DFT results

Q: What does r²SCAN give for Cr4Al3 in I4/mmm?
A: The L* value is 78, the CIELAB a* is 1, the CIE b* is 0.00 and the chroma (C*ab) is 1.

Task: estimate the r²SCAN result for Rh5La2B4 in No. 69.
Answer: L* value 76, CIELAB a* 1, CIE b* 7 and chroma (C*ab) 7